First-principles data

At the r2SCAN+rVV10 with HSE06 band edges level, the Si3Ge(112) [P-4m2] [diamond structure (110)]/CuAlS2(110) [I-42d] heterojunction (remark: not checked against measurements) shows a conduction band offset Ec(Si3Ge) − Ec(CuAlS2) of -0.72 eV.
At the r2SCAN+rVV10 with HSE06 band edges level, the Cu2MgSiS4(110) [Pmn21]/KBiS2(10-11) [R-3m] heterojunction (remark: this method missed its lab check) shows a conduction band offset Ec(Cu2MgSiS4) − Ec(KBiS2) of 1.16 eV.
At the r2SCAN+rVV10 with HSE06 band edges level, the BiOF(001) [P4/nmm]/NaI(110) [Fm-3m] heterojunction (remark: this method missed its lab check) shows a conduction band offset Ec(BiOF) − Ec(NaI) of -1.95 eV.
According to r2SCAN+rVV10 with HSE06 band edges, I4/mmm Bi2O2Se(112) on Cm ScAl3N4(010) [wurtzite (11-20)] has a conduction band offset Ec(Bi2O2Se) − Ec(ScAl3N4) of -3.37 eV.
At the r2SCAN+rVV10 with HSE06 band edges level, the CoAsS(010) [Pca21]/PbClF(001) [P4/nmm] heterojunction (remark: this method missed its lab check) shows a conduction band offset Ec(CoAsS) − Ec(PbClF) of -0.12 eV.
According to HSE06, the AlP(111)A [F-43m]/GaAs(111)B [F-43m] heterojunction, lattice match 3 (remark: not checked against measurements) has a conduction band offset Ec(AlP) − Ec(GaAs) of -0.25 eV.
At the r2SCAN+rVV10 with HSE06 band edges level, the MgAl2O4(110) [Fd-3m]/BiInO3(100) [Pna21] heterojunction (remark: this method missed its lab check) shows a conduction band offset Ec(MgAl2O4) − Ec(BiInO3) of 2.67 eV.
According to r2SCAN+rVV10 with HSE06 band edges, the AgInSe2(110) [I-42d]/PbCl2(101) [Pnma] heterojunction (remark: this method missed its lab check) has a conduction band offset Ec(AgInSe2) − Ec(PbCl2) of -0.92 eV.
At the r2SCAN+rVV10 with HSE06 band edges level, Pm-3m PbTiO3(100) on Cmc21 Bi2GeO5(100) (remark: this method missed its lab check) shows a conduction band offset Ec(PbTiO3) − Ec(Bi2GeO5) of 0.60 eV.
According to r2SCAN+rVV10 with HSE06 band edges, the HfO2(100) [Pca21]/Ge4As2Te7(0001) [R-3m] heterojunction (remark: this method missed its lab check) has a conduction band offset Ec(HfO2) − Ec(Ge4As2Te7) of 2.53 eV.
According to r2SCAN+rVV10 with HSE06 band edges, the Lu2Sn2O7(110) [Fd-3m]/PbS(110) [Fm-3m] heterojunction (remark: this method missed its lab check) has a conduction band offset Ec(Lu2Sn2O7) − Ec(PbS) of 1.53 eV.
According to r2SCAN+rVV10 with HSE06 band edges, the GeSb2Te4(0001) [R-3m]/Zr2N2S(0001) [P63/mmc] heterojunction (remark: this method missed its lab check) has a conduction band offset Ec(GeSb2Te4) − Ec(Zr2N2S) of -0.16 eV.
At the r2SCAN+rVV10 with HSE06 band edges level, the CrGeTe3(0001) [R-3]/La2O3(0001) [P-3m1] heterojunction (remark: this method missed its lab check) shows a conduction band offset Ec(CrGeTe3) − Ec(La2O3) of -3.53 eV.
According to r2SCAN+rVV10 with HSE06 band edges, the PbSe(100) [Fm-3m]/CaSO4(010) [Cmcm] heterojunction (remark: this method missed its lab check) has a conduction band offset Ec(PbSe) − Ec(CaSO4) of -4.06 eV.
At the r2SCAN+rVV10 with HSE06 band edges level, the Rb2CaH4(001) [I4/mmm]/CaO2(001) [I4/mmm] heterojunction (remark: this method missed its lab check) shows a conduction band offset Ec(Rb2CaH4) − Ec(CaO2) of 0.10 eV.
At the r2SCAN+rVV10 with HSE06 band edges level, the Bi2O2Te(101) [I4/mmm]/InSe(0001) [R3m] heterojunction shows a conduction band offset Ec(Bi2O2Te) − Ec(InSe) of 0.07 eV.
According to r2SCAN+rVV10 with HSE06 band edges, I4/mmm Sr4P2O(001) on I-43d Bi4Ge3O12(100) (remark: this method missed its lab check) has a conduction band offset Ec(Sr4P2O) − Ec(Bi4Ge3O12) of 0.09 eV.
According to r2SCAN+rVV10 with HSE06 band edges, the Sr2Ta2O7(010) [Cmcm]/Bi2O2Se(103) [I4/mmm] heterojunction has a conduction band offset Ec(Sr2Ta2O7) − Ec(Bi2O2Se) of 1.05 eV.
At the r2SCAN+rVV10 with HSE06 band edges level, the Mg2NF(001) [I41/amd]/BiS2(10-1) [C2/m] heterojunction (remark: this method missed its lab check) shows a conduction band offset Ec(Mg2NF) − Ec(BiS2) of 2.68 eV.
At the r2SCAN+rVV10 with HSE06 band edges level, the BaS3(001) [P-421m]/PbSe(100) [Fm-3m] heterojunction (remark: this method missed its lab check) shows a conduction band offset Ec(BaS3) − Ec(PbSe) of 0.45 eV.
According to r2SCAN+rVV10 with HSE06 band edges, C2/c Bi2Se3O10(110) on P3121 Se(10-10) (remark: this method missed its lab check) has a conduction band offset Ec(Bi2Se3O10) − Ec(Se) of 0.80 eV.
At the r2SCAN+rVV10 with HSE06 band edges level, I4/mmm CaO2(001) on F-43m ZnS(100) (remark: this method missed its lab check) shows a conduction band offset Ec(CaO2) − Ec(ZnS) of 0.24 eV.
At the r2SCAN+rVV10 with HSE06 band edges level, the Bi2Te2S(0001) [R-3m]/Cu2HgSiS4(010) [Pmn21] heterojunction (remark: this method missed its lab check) shows a conduction band offset Ec(Bi2Te2S) − Ec(Cu2HgSiS4) of -1.00 eV.
According to r2SCAN+rVV10 with HSE06 band edges, R-3m GeSb2Te4(0001) on P212121 BaSiO3(001) (remark: this method missed its lab check) has a conduction band offset Ec(GeSb2Te4) − Ec(BaSiO3) of -4.07 eV.